Simulation summary

hexagonal MoSe2(0001) grown on rhombohedral CaCO3(0001) was studied in r2SCAN+rVV10, where its interfacial work of separation equals 0.237 J m⁻², its minimum interfacial distance equals 2.94 Å and its interface dipole potential equals -0.155 eV.
Within r2SCAN+rVV10, cubic TiN(100) grown on chalcopyrite CuAlTe2(001) (remark: this method failed a lab check: work of separation) is found to have an interfacial work of separation of 0.481 J m⁻².
tetragonal V3B2(100) grown on tetragonal CdSnP2(100) was studied in r2SCAN+rVV10 (remark: this method failed a lab check: work of separation), where its interfacial work of separation equals 3.24 J m⁻².
Within HSE06+SOC, GaN/Al0.125Ga0.875N grown on Al0.5Ga0.5N(10−10) is found to have a conduction-band offset (Al0.125Ga0.875N minus GaN) of 0.127 eV, a theoretical Eg(GaN) of 3.38 eV and a theoretical Eg(Al0.125Ga0.875N) of 3.62 eV.